the aqueous cleavage of the Si-N bond of Si(NHSiH3)(NH2)2-NHSiH3 (a cluster model of silicon nitride) by F⁻ with NH4⁺ (3 further explicit waters, etchant at 1 mol/L, its parts already together, associative path) was studied in LC-ωPBE-D3(BJ)/SMD//B3LYP-D4 (remark: this method missed its lab check), where its Gibbs energy of the product complex relative to the separated reactants (25 °C) equals -36.6 kJ/mol.
Within optB88-vdW//rev-vdW-DF2, N loss from adsorbed N2O to give NO* and N* on Ru(0001) after preadsorption of 1.9 C5H5 per nm² (surface cell area 1.59 nm²) (remark: not checked against measurements) is found to have a reaction energy (each species adsorbed separately) of -2.01 eV.
Within r2SCAN with half a core hole, an O atom (neighbours Ga at 1.83 Å (which has 4 O), Zn at 1.97 Å (5 O), In at 2.15 Å (5 O)) in amorphous InGaZnO4 (cooled at 3 K/ps) (defect-free, quenched sample 6, 1 eV broadening, energy scale calibrated to ZnO's measured peak) (remark: such values missed their lab check; a learned potential made the glass) is found to have an onset of the O K-edge absorption (where the cross-section reaches 0.25 Mb) of 531.95 eV, a centroid of the O K-edge absorption (over 528 to 548 eV) of 538.86 eV, a peak energy of the O K-edge absorption (1st of 2 peaks) of 535.3 eV and a peak energy of the O K-edge absorption (2nd of 2 peaks) of 537.7 eV.
A surface Hf atom (bonded to 5 F and 2 O, and to N of the adsorbate; 1.1 Å below the adsorbate-free surface's top heavy atom) beside intact adsorbed Zr(NMe2)4 on fluorinated monoclinic HfO2(-111) surface (18.3 F/nm²) (0.76 nm⁻² coverage) was studied in r2SCAN on r2SCAN+rVV10 geometries (remark: the surface is metastable, as it has a lower form; a bond of the surface opens), where its Bader charge of Hf (ground state) equals 2.72 e and its Bader charge of Hf (with the core hole, counting its charge) equals 2.84 e.
The etch step SF4(g) → F (on 2 Zn) + SF3 (on 1 O) (SF4 breaking its S-F bond) on bare (10-10) surface of wurtzite ZnO (1.34 nm² surface cell) was studied in r2SCAN+rVV10 (remark: the adsorbed state is a chemically bound adduct; the path starts from an adduct), where its zero-point correction to the adsorption energy before reaction equals -0.01 eV.
One Xe atom in a-SiBCN containing 8 at.% H (Si28B24N54C8H10 cell) (at one cell's bottleneck, in a ring of 5 Si, 2 B, 2 C and 5 N atoms, centred 1.78 Å from the nearest atom of the undisturbed glass, closest contact Xe to B 2.46 Å) was studied in rev-vdW-DF2 on r2SCAN+rVV10 geometries (remark: not checked against measurements; the glass is a bond-switching model), where its barrier to permeation (highest point of the easiest path through the glass, relative to the free gas) equals 3.00 eV and its barrier to diffusion (highest point of the easiest path through the glass, relative to the lowest site) equals 3.52 eV.
Within r2SCAN, a vacancy–nitrogen defect pair (v_P–N_P) in indium monophosphide (InP) (charge +3, atom: In with 1 N at 2.16 Å, 2 P at 2.53 Å and 1 In at 3.40 Å, 2.2 Å from the defect) is found to have a Bader charge of In (ground state) of 0.93 e and a change in the Bader charge of In (from the perfect crystal) of 0.11 e.
Within BEEF-vdW on rev-vdW-DF2 geometries, an ordered monolayer of the phosphonic acid C18H39O3P (R-PO(OH)2 → RPO3H* + ½ H2, R = octadecyl) on bare Cu(110) (4.46 molecules per nm², 2 per cell) (remark: not checked against measurements) is found to have a work function of the uncoated surface of 4.65 eV.